Simulation summary

Formula; Case; Functional; Remark; Segregation energy at the most stable site, relative to the most stable site in bulk Cu (negative = bound) [eV]
Al at the Σ3 (112)[1-10] symmetric tilt grain boundary in fcc Cu; 1.6 solute atoms per nm²; RPBE; the same calculation in r2SCAN missed its lab check; -0.05